DFT results

Sb₂Te₃, nanosheet / DFT (PBE) / CBM depth below vacuum: 4.18 eV